Calculated properties

Compound; Symmetry; Case; Method; Result
CuIn2Sn2; P4bm; (001) slab; r2SCAN; E_surf 0.45 J m-2
MnCrHfO7; P-31c; -; r²SCAN+U+rVV10; "shear elastic modulus 44 GPa; E 107 GPa"
CuO2; Pbca; -; r²SCAN+U; net spin moment 0.00 μB/atom
ScAlF6; Fm-3m; -; PBE0; calculated electronic band gap 10.00 eV